compound, symmetry, case, functional, γ_surf [J m⁻²]
(001) HfMgSb surface, "P4/nmm, #129", 22.0 Å slab, PET-MAD-S 1.6 (machine-learned potential), 0.68